- Ga3RuSc3Si2 [P-62m, #189]: r²SCAN color coordinate L* 75, color coordinate a* 2, CIE 1976 b* coordinate -7, C* 7